Calculations on Al(N(CH3)2)2(Me-amd) adsorbed on Al/Cu-terminated η2-CuAl(001) (axes b < c < a) (Me-amd: N,N'-dimethylacetamidinate) with r2SCAN+rVV10//rev-vdW-DF2 (remark: the same calculation in rev-vdW-DF2 missed its lab check on binding energies) yield a ΔG_ads (harmonic approximation, 200 °C, 10 Pa) of -1.45 eV, a ΔG_ads (harmonic approximation, 300 °C, 10 Pa) of -1.07 eV and a ΔG_ads (harmonic approximation, 400 °C, 10 Pa) of -0.69 eV. Calculations on SiCl3CH2CHCH2 adsorbed on Ni/Si-terminated NiSi(010) (axes b < a < c) with optB88-vdW//rev-vdW-DF2 (remark: the same calculation in rev-vdW-DF2 missed its lab check on binding energies) yield a ΔG_ads (harmonic approximation, 200 °C, 10 Pa) of -0.58 eV, a ΔG_ads (harmonic approximation, 300 °C, 10 Pa) of -0.27 eV and a ΔG_ads (harmonic approximation, 400 °C, 10 Pa) of 0.04 eV. With optB88-vdW//rev-vdW-DF2, we obtain for the MoO₂I–MoSi₂(110) adsorption system (tetragonal substrate, molybdenum/silicon surface termination) (remark: the same calculation in rev-vdW-DF2 missed its lab check on binding energies) a ΔG_ads (harmonic approximation, 200 °C, 10 Pa) of -3.38 eV, a ΔG_ads (harmonic approximation, 300 °C, 10 Pa) of -3.08 eV and a ΔG_ads (harmonic approximation, 400 °C, 10 Pa) of -2.78 eV. With r2SCAN+rVV10//rev-vdW-DF2, we obtain for SiBr3I adsorbed on Si/Ti-terminated C54-TiSi2(131) (axes a < b < c) (remark: the same calculation in rev-vdW-DF2 missed its lab check on binding energies; an adsorbate has partly split; some starts fell apart, so it may be short-lived) a ΔG_ads (harmonic approximation, 200 °C, 10 Pa) of -1.10 eV, a ΔG_ads (harmonic approximation, 300 °C, 10 Pa) of -0.84 eV and a ΔG_ads (harmonic approximation, 400 °C, 10 Pa) of -0.59 eV. With rev-vdW-DF2, we obtain for AlH2(Me-amd) adsorbed on Al/Cu-terminated θ-CuAl2(101) (Me-amd: N,N'-dimethylacetamidinate) (remark: this method missed its lab check on binding energies) a ΔG_ads (harmonic approximation, 200 °C, 10 Pa) of -0.03 eV, a ΔG_ads (harmonic approximation, 300 °C, 10 Pa) of 0.28 eV and a ΔG_ads (harmonic approximation, 400 °C, 10 Pa) of 0.60 eV. Calculations on NH3 adsorbed on Al-terminated D023-ZrAl3(110) with rev-vdW-DF2 (remark: this method missed its lab check on binding energies) yield a ΔG_ads (harmonic approximation, 200 °C, 10 Pa) of 0.17 eV, a ΔG_ads (harmonic approximation, 300 °C, 10 Pa) of 0.38 eV and a ΔG_ads (harmonic approximation, 400 °C, 10 Pa) of 0.58 eV. Calculations on Al(C2H5)2(acac) adsorbed on Al-terminated NiAl(100) (acac: acetylacetonate) with RPBE//rev-vdW-DF2 (remark: the same calculation in rev-vdW-DF2 missed its lab check on binding energies) yield a ΔG_ads (harmonic approximation, 200 °C, 10 Pa) of 0.46 eV, a ΔG_ads (harmonic approximation, 300 °C, 10 Pa) of 0.80 eV and a ΔG_ads (harmonic approximation, 400 °C, 10 Pa) of 1.13 eV. Calculations on CH3C(CH2)CH3 adsorbed on Hf/N-terminated HfN(100) with rev-vdW-DF2 (remark: this method missed its lab check on binding energies) yield a ΔG_ads (harmonic approximation, 200 °C, 10 Pa) of 0.31 eV, a ΔG_ads (harmonic approximation, 300 °C, 10 Pa) of 0.57 eV and a ΔG_ads (harmonic approximation, 400 °C, 10 Pa) of 0.82 eV. Calculations on Pt(111) with adsorbed SiHF₃ with r2SCAN+rVV10//rev-vdW-DF2 (remark: the same calculation in rev-vdW-DF2 missed its lab check on binding energies; some starts fell apart, so it may be short-lived) yield a ΔG_ads (harmonic approximation, 200 °C, 10 Pa) of 0.76 eV, a ΔG_ads (harmonic approximation, 300 °C, 10 Pa) of 0.97 eV and a ΔG_ads (harmonic approximation, 400 °C, 10 Pa) of 1.18 eV. Calculations on adsorbed F atom on Ir(100) with rev-vdW-DF2 (remark: this method missed its lab check on binding energies) yield a ΔG_ads (harmonic approximation, 200 °C, 10 Pa) of -2.87 eV, a ΔG_ads (harmonic approximation, 300 °C, 10 Pa) of -2.66 eV and a ΔG_ads (harmonic approximation, 400 °C, 10 Pa) of -2.46 eV. Calculations on Al(C2H5)2(EtCp) adsorbed on Al-terminated Ni2Al3(10-11) with optB88-vdW//rev-vdW-DF2 (remark: the same calculation in rev-vdW-DF2 missed its lab check on binding energies; an adsorbate's ring lies on the surface, and has nearly left its metal) yield a ΔG_ads (harmonic approximation, 200 °C, 10 Pa) of -0.75 eV, a ΔG_ads (harmonic approximation, 300 °C, 10 Pa) of -0.44 eV and a ΔG_ads (harmonic approximation, 400 °C, 10 Pa) of -0.14 eV. Calculations on BH2N(C(CH3)(NCH3))(CH3) adsorbed on Ru(10-15) with RPBE//rev-vdW-DF2 (remark: the same calculation in rev-vdW-DF2 missed its lab check on binding energies; a lower, chelated state may have been missed) yield a ΔG_ads (harmonic approximation, 200 °C, 10 Pa) of -0.06 eV and a ΔG_ads (harmonic approximation, 300 °C, 10 Pa) of 0.26 eV.